Simulation summary

With GGA-PBEsol, we obtain for ordered Si<sub>0.5</sub>Ge<sub>0.5</sub>C (P3m1) a calculated VBM–CBM gap of 1.6 eV.
Calculations on Cu<sub>5</sub>Cd<sub>2</sub>Al (I4/mmm) with r²SCAN yield a calculated VBM–CBM gap of 0.0 eV.